Calculated properties

Task: estimate the hybrid DFT (HSE06) result for VIn$_{2}$F$_{6}$ in C2/m (opposite spins on successive (010) layers).
Answer: computed band gap E$_{g}$ 0.48 eV

Task: estimate the hybrid DFT (HSE06) result for Ga$_{4}$In$_{3}$Sb$_{4}$As$_{3}$ in R3m (biaxially strained by +1.2% in the (0001) plane).
Answer: computed band gap E$_{g}$ 0.00 eV

Q: What does r2SCAN+rVV10 give for Pt3Ge in Imma?
A: The computed band gap E$_{g}$ is 0.00 eV.

Task: estimate the TASK result for CdPb$_{6}$S$_{7}$ in I4/mmm.
Answer: computed band gap E$_{g}$ 1.76 eV

Task: estimate the HSE03+SOC result for Al$_{3}$Rh$_{4}$Ir$_{2}$Ge$_{3}$ in Pmmm.
Answer: computed band gap E$_{g}$ 0.00 eV

Q: What does DFT-PBEsol give for InAlPSb in P3m1 (remark: doubtful: the gap is so narrow that the bands may be crossed or inverted)?
A: The computed band gap E$_{g}$ is 0.04 eV.

Q: What does HISS give for an isolated sheet of MoWS$_{3}$Se (+1% in-plane uniaxial strain perpendicular to the shortest lattice vector)?
A: The computed band gap E$_{g}$ is 2.17 eV.

Task: estimate the HSEsol result for Co$_{2}$PdPt$_{2}$Mn in P4mm.
Answer: computed band gap E$_{g}$ 0.00 eV